Within r2SCAN+rVV10 with HSE06 band edges, a C dopant on a Mo site in 3R-molybdenum disulphide (remark: such peaks were too low in GaN) is found to have a peak photon energy emitted if electron capture by the 0 charge state is radiative of 0.79 eV.